Computed values

r2SCAN+rVV10 gives BaPbV2O7 (No. 7) a density of 5.46 g/cm³, an energy above competing phases of 9 meV/atom and a cohesive energy of 5.84 eV/atom.

PBEsol predicts that IrOs2O6 (No. 136) has a shear modulus of 99 GPa and a Young's modulus of 267 GPa.

r2SCAN+D3 gives the Sr2HgTaO6 (100) surface (No. 2) a surface energy of 0.96 J/m2.

ensemble Monte Carlo (on r2SCAN's valleys corrected by HSE06, with an input set by hand) gives ordered Mg0.5Cd0.5S (No. 122) (bands: hse06, direction: fastest, kelvin: 300, field: 100, length: 50, alpha: 0.28) (remark: with an input chosen by hand) a mean velocity of electrons over their first 50 nm at 100 kV/cm of 1.63 10⁷ cm/s and an electron mobility along the field by Monte Carlo of 290 cm²/(V s).

r2SCAN gives Ta3S2 (No. 39) a density of 11.00 g/cm³, an energy above competing phases of -45 meV/atom, a cohesive energy of 6.84 eV/atom and a states at Fermi level of 0.07 per eV per atom.

r2SCAN predicts that ZnIn2Se3 (R3m) has a bulk modulus of 27 GPa.

DD-RSH-CAM with spin-orbit coupling predicts that AlSb (No. 186) has a computed excess of the least direct gap over the band gap by DD-RSH-CAM of 0.11 eV.

r2SCAN gives Sc2PtZn (Fm-3m) a formation energy of -0.89 eV/atom.